DFT results

Within phonons at Γ and the response to a field (r²SCAN+rVV10), HgSe4 (space group P3121) (temperature: 600, bands: hse06, carriers: electrons, doping: 19) is found to have a static permittivity, as AMSET was given it of 14.9 and a polar phonon's effective energy of 12 meV.